Calculated properties

HSE06 hybrid DFT predicts that V_Hf-Ti_Hf in baddeleyite-type HfO₂ (remark: the host may rearrange around Ti_Hf–v_Hf(-1); Ti_Hf–v_Hf can rearrange into a lower defect) has a net spin moment (charge -1) of 1 μB.